Compound	Symmetry	System	Method	Lowest optical phonon at the zone centre (negative if imaginary) [cm⁻¹]
ordered TiSe0.5S0.5	Imma	at the lattice parameters of Zr2SeS	DFT (r2SCAN)	-114.7